beryllium-doped GaAlAs2 (P-4m2) with [Be_Al] = 1.4×10²¹ cm⁻³ (12.5% of that sublattice) (ordered alloy, neutral dopants in a periodic supercell, undoped r2SCAN lattice parameters, without SOC) was studied in TASK on r2SCAN geometries (remark: not checked against measurements), where its undoped-host Γ-valley offset EΓ − Ec equals 0.159 eV, its Γ-valley energy relative to the conduction band edge (doped minus undoped) equals 0.012 eV, its energy of the conduction-band valley at fractional position 0.94 along the Γ→M line relative to the conduction-band minimum, undoped host equals 0.352 eV and its change on doping in the energy of the conduction valley at 0.94 of the way from Γ to M relative to the band edge equals 0.025 eV.